DFT results

According to r2SCAN, the Mg_Si-Si_C complex in 4H-SiC (4H polytype, charge 0, C3v symmetry, local vibrational mode: the 2nd highest of 2, mostly of atoms other than the defect's Mg, 2-fold degenerate, in a phonon gap) has a share of the mode's kinetic energy (on the defect's Mg) of 0.04, a share of the mode's kinetic energy (on a C 2.02 Å from the defect's Mg, the 3rd highest in share of 3 such) of 0.03, a share of the mode's kinetic energy (on a Si 2.53 Å from the defect's Mg, the lower in share of 2 such) of 0.03 and a share of the mode's kinetic energy (on a C 2.24 Å from the defect's Mg) of 0.03. At the ωB97M-V//ωB97X-D3(BJ) level, the gas-phase dissociative electron attachment e⁻ + Ge(SiMe3)Cl3 → GeCl3⁻ + SiMe3 (remark: not checked against measurements) shows a thermochemical threshold energy at 0 K of -0.42 eV. At the HSE06-D3(BJ)//r2SCAN+rVV10 level, the reaction O-H* + MoO2Cl2 → O-MoO2Cl* + HCl at a full inhibitor layer of butyl(dimethylamino)dimethylsilane (bound by SiMe2(nBu)(NMe2) + H* → SiC6H15* + C2H7N; 2.1 per nm²), less one molecule per cell, on amorphous SiO2 with 4.1 OH per nm² (1.45 nm² cell) (remark: not checked against measurements; one patch of a glass that a learned potential made; the slab has a lower form) shows a transition-state energy (relative to the separated reactants) of 0.01 eV, an activation barrier (from the adsorbed state) of 0.80 eV, a reaction energy (from the separated reactants to the adsorbed products) of -0.55 eV and a reaction energy (from the separated reactants to the separated products) of -0.15 eV. At the r2SCAN with HSE06 band edges level, the Mo_B defect in cubic BAs [F-43m, cubic] shows a highest stable charge of 1 e and a lowest stable charge of -1 e. According to r2SCAN, a metal with a share of the trapped electrons at interstitial H (charge -1; with two electrons trapped on metals) in amorphous In-Zn-O with In:Zn = 1:1 (remark: such values missed their lab check; a learned potential made the glass; some sites may ionize in a larger cell; most sites include a lasting rearrangement of the glass; most sites are probably less stable than at charge +1) has a size of the quadrupole coupling C_Q of ⁶⁷Zn (mean over 6 sites where that is Zn) of 12.9 MHz, a size of the quadrupole coupling C_Q of ⁶⁷Zn (lowest of 6 sites where that is Zn) of 8.4 MHz, a size of the quadrupole coupling C_Q of ⁶⁷Zn (highest of 6 sites where that is Zn) of 18.2 MHz and a scatter (1σ) of the size of the quadrupole coupling C_Q of ⁶⁷Zn (over 6 sites where that is Zn) of 3.7 MHz. According to HSE06, the Pt_Si-H_i complex in Si (overall spin moment 1 μB when the defect charge is 0, 0 μB when it is -1) (remark: the spin is unsure; the carrier changes its orbital on the way; from an extrapolated curve; such barriers missed their lab check, and real ones can be far lower) has a classical capture barrier from the configuration-coordinate curves (hole capture at charge -1) of 0.89 eV. At the PBE0-D3(BJ)//ωB97X-D3(BJ) level, dissociative electron ionisation of an isolated GeH2I molecule giving neutral GeH2, I⁺ and 2 outgoing electrons (remark: not checked against measurements) shows a thermochemical threshold energy at 0 K of 12.37 eV. At the HSE06 level, rock-salt NbC (r2SCAN lattice parameters and atomic positions) shows a mean Fermi velocity of 9.94 ×10⁵ m/s. According to HSE06, a Si atom (bonded to 3 Si at 2.35 to 2.37 Å; 0.0 Å from the defect's centre; 0.4 Å into the Si from the Si/SiO2 interface at the channel's lower face) at a Si dangling bond (backed by three Si) (charge -1; 0.4 Å into the Si from the Si/SiO2 interface at the channel's lower face) in a stack of HfO2/SiO2/Si(001) stack with Al doping in the dielectric (remark: one small model of the interface) has an intrinsic-atomic-orbital (IAO) charge of Si (ground state) of -0.32 e. According to rev-vdW-DF2//r2SCAN+rVV10, the reaction SiH2(g) + H* → SiH3* (insertion in a surface bond) at a surface Si atom on H-covered Si0.5Ge0.5(001)-2×1, strained to the lattice of Si (−2.0%) (2.36 nm² cell) (remark: not checked against measurements; a structure isn't fully relaxed; one random arrangement of the alloy) has a reaction energy (from the separated reactants to the product) of -2.76 eV. At the scalar-relativistic MP2 level, a pair of neutral Mn and Pd atoms in vacuum (energies in the center-of-mass system, collision at zero impact parameter, lowest state found) (remark: not checked against measurements; less sure, as one determinant describes the pair poorly) shows a distance of closest approach (at 3 eV) of 1.715 Å and a distance of closest approach (at 10 eV) of 1.526 Å. According to rev-vdW-DF2, the reaction RhH(PF3)4(g) + SiHCl3(g) + 1/2 H2(g) → RhSi(s) + 4 PF3(g) + 3 HCl(g) (remark: this method missed its lab check, putting depositions too far uphill) has an electronic reaction energy of 2.51 eV, a reaction free energy with each gas at 1 bar (200 °C) of -0.96 eV, a reaction free energy with each gas at 1 bar (300 °C) of -1.62 eV and a reaction free energy with each gas at 1 bar (400 °C) of -2.28 eV. According to transition-state theory on RPBE with r2SCAN+rVV10's prefactor, one adsorbed Co atom on an Ru(0001) substrate (remark: the same calculation in r2SCAN+rVV10 missed its lab check on barriers) has a rate per path of hopping in the easiest direction (25 °C) of 1.7e+08 s⁻¹, a rate per path of hopping in the easiest direction (100 °C) of 1.2e+09 s⁻¹, a rate per path of hopping in the easiest direction (250 °C) of 1.1e+10 s⁻¹ and a rate per path of hopping in the easiest direction (400 °C) of 3.7e+10 s⁻¹. According to RPBE ΔSCF on r2SCAN+rVV10 geometries, an F atom (bonded to Al) of intact adsorbed AlF3 on bare Cu(111) surface (surface coverage 1.14 nm⁻²) (remark: its lab check passed, but had no case like this) has a core-level F 1s binding energy (from the Fermi level, calibrated to one measured line) of 684.22 eV. At the ωB97M-V//ωB97X-D3(BJ) level, the gas-phase dissociative ionization e⁻ + ZnMe2(PMe3) → ZnMe2 + PMe3⁺ + 2 e⁻ (remark: not checked against measurements) shows a thermochemical threshold energy at 0 K of 8.05 eV. At the ωB97M-V//ωB97X-D3(BJ) level, e + IrH2Cl2 → H + IrHCl2+ + 2e (dissociative ionization, gas phase) (remark: not checked against measurements) shows a thermochemical threshold energy at 0 K of 12.46 eV. At the r2SCAN ΔSCF on r2SCAN+rVV10 geometries level, a surface Zr atom (bonded to 6 O, and to Cl of the adsorbate; 1.0 Å below the adsorbate-free surface's top heavy atom; one of 2 alike) beside intact adsorbed MoO2Cl2 on ZrO2(-111) (monoclinic, clean surface) (surface coverage 0.75 nm⁻²) (remark: its lab check passed, but had no case like this; at best metastable, as a reacted form is lower; less sure for a transition metal in a compound) shows a core-level Zr 3d5/2 binding-energy shift (relative to the substrate's own line) of 0.06 eV, an initial-state part of the Zr 3d5/2 shift (relative to the substrate's own line) of 0.04 eV and a final-state (screening) part of the Zr 3d5/2 shift (relative to the substrate's own line) of 0.02 eV. At the rev-vdW-DF2 level, CH2N(a) → HCN(a) + H(a) on the Al-terminated (100) face of RuAl shows a C-H distance in the transition state (breaking bond) of 1.55 Å, a magnitude of the transition state's imaginary frequency (rigid slab) of 1349 cm-1, a net Bader charge on the adsorbate in the transition state of -2.52 e and a zero-point correction to the forward barrier of -0.20 eV. At the HSE06 (partly with r2SCAN force constants) + T-matrix and Boltzmann transport level, the Li_Zn defect in O1 Zn1 (-1 charge state, 1 × 10²⁰ defects per cm³, excluding scattering by free carriers, isotropic average) (remark: the same calculation in r2SCAN missed its lab check on dopants that give free carriers) shows a lattice thermal conductivity at 300 K (with only the defect's mass change) of 47.9 W/(m K). According to RPBE//rev-vdW-DF2, the reaction Rh(hfac)(CO)2* → Rh(hfac)(CO)* + CO* on Rh(211) (hfac: hexafluoroacetylacetonate) (remark: this method puts whole depositions too far uphill) has a reaction energy (each species adsorbed separately) of -0.63 eV. According to PBEsol, a single W self-diffusion hop by the vacancy mechanism in Si3 W5 [I4/mcm, tetragonal] (W(4b) → W(4b) jump between equivalent sites, d = 2.47 Å, fractional displacement (0, 0, -0.5)) (remark: not checked against measurements) has an energy barrier of 2.80 eV. At the optB88-vdW//rev-vdW-DF2 level, PF2 adsorbed on Ru/Si-terminated CsCl-type RuSi(110) (remark: the same calculation in rev-vdW-DF2 missed its lab check) shows a formation energy (against HF(g), PH3(g) and H2(g)) of -2.15 eV. At the HSE06 + Boltzmann transport with a constant relaxation time level, Ag1 Sn1 Y1 [P6_3mc, hexagonal] (r2SCAN lattice parameters and atomic positions) (remark: the same calculation in r2SCAN missed its lab check on Hall coefficients for a constant mean free path; the mean Hall coefficient's sign depends on the scattering that is assumed; so anisotropic that a polycrystal's value can lie far from the mean) shows an ordinary weak-field Hall coefficient at 295 K (negative if electron-like) (field along a) of 48.8 ×10⁻¹⁰ m³/C, an ordinary weak-field Hall coefficient at 295 K (negative if electron-like) (field along c) of 71.8 ×10⁻¹⁰ m³/C and an ordinary weak-field Hall coefficient at 295 K (negative if electron-like) (averaged over directions) of 56.5 ×10⁻¹⁰ m³/C. According to B3LYP-D4/C-PCM with 12 explicit outer waters, the uncharged aqueous species [MoCl2(OH)(H2O)3] (spin-3/2 octahedral complex) has a mean bond length from Mo to Cl of 2.475 Å, a mean bond length from Mo to hydroxide of 2.074 Å, a mean bond length from Mo to water of 2.166 Å, a number of hydrogen bonds donated to the outer waters of 6 and a number of hydrogen bonds accepted from the outer waters of 5. According to ωB97M-V/SMD//B3LYP-D4 with no outer waters, the aqueous conversion of [MoO2(C3H3O4)(OH)(H2O)] (distorted octahedral, singlet, ligand bound by 2 carboxyl O, protonated at carboxyl O) to [MoO2(C3H3O4)(OH)(H2O)] (octahedral, singlet, ligand bound by 2 carboxyl O, protonated at carboxyl O) (ligand, in any protonation state: malonate) (remark: not checked against measurements) has a standard Gibbs energy change at 25 °C of 1.6 kJ/mol. According to PBEsol, wz-GaN:Mg,Si with 16.7% Mg and 16.7% Si as percentages of all cation sites (cell relaxed to zero stress, single Ga32Mg8Si8N48 SQS, all units switched together via the layered hexagonal phase) (remark: not checked against measurements) has a switching barrier of 394.5 meV per formula unit, an energy of the reversed state relative to the start, with the dopants left in place of 2.6 meV per formula unit and a spontaneous polarization (half the charge switched along c) of 134.0 μC/cm². At the r2SCAN level, the C_N-C_Si complex in β-Si3N4 (defect charge -1, N site with CN = 3, host d(N–Si) = 1.73–1.74 Å) (remark: such values missed their lab check) shows an initial-state N 1s binding-energy shift from the perfect crystal (one atom 5.0 Å from the defect's centre) of -0.87 eV and an initial-state N 1s binding-energy shift from the perfect crystal (one atom 5.1 Å from the defect's centre) of -0.74 eV. According to optB88-vdW//rev-vdW-DF2, the reaction AlH(CH3)Cl* → Al(CH3)Cl* + H* on Al/Rh-terminated RhAl(110) (remark: this method puts whole depositions too far uphill) has a reaction energy (each species adsorbed separately) of 0.04 eV. According to r2SCAN + transition-state theory, a-Ga-Zn-O (Ga:Zn = 1:5) containing an H_i defect (150-atom supercell, sample 1) (remark: a learned potential made the glass; the activation energy is too high, to judge by measurements) has a log10 of the defect's diffusivity in cm²/s (charge +1, at 100 °C) of -18.4, a log10 of the defect's diffusivity in cm²/s (charge +1, at 200 °C) of -14.7, a log10 of the defect's diffusivity in cm²/s (charge +1, at 300 °C) of -12.2 and a log10 of the defect's diffusivity in cm²/s (charge +1, at 400 °C) of -10.6. At the HSE06 on r2SCAN geometries level, an O atom (bonded to 3 Ga; 3.21 Å from the defect) at an O vacancy (charge 0; the missing O was bonded to 3 Ga; nearest metals Ga at 1.5 Å, Ga at 1.6 Å, Ga at 2.5 Å, Ga at 3.3 Å and Ga at 3.3 Å) in Ga2O3 with an amorphous structure (remark: such values missed their lab check; a learned potential made the glass) shows a quadrupole coupling C_Q of ¹⁷O of 4.08 MHz. According to ωB97M-V//ωB97X-D3(BJ), the gas-phase dissociation GeCpMe3⁺ → GeCpMe2⁺ + CH3 (remark: not checked against measurements) has a dissociation energy at 0 K of 1.52 eV. At the RPBE//rev-vdW-DF2 level, SiClI2* on Co/Si-terminated CoSi2(110) (remark: the same calculation in rev-vdW-DF2 missed its lab check; some starts fell apart, so it may be short-lived) shows a formation energy (against HCl(g), SiH4(g), HI(g) and H2(g)) of -2.52 eV.